Computed values

Bi2Sb2Se3Te3 [R3m], R3m order with 0% unlike pairs / PET-OMat-S (machine-learned potential) (remark: doubtful: it includes the strain energy of another functional's geometry) / energy relative to the R-3m order with 0% unlike pairs: 4.362 meV/atom
Pb2Cd2SnSe5 [R-3m, No. 166], ordered, space group R-3m, 25% unlike pairs / DFT (PBEsol) / energy relative to the R-3m order with 0% unlike pairs: -3.846 meV/atom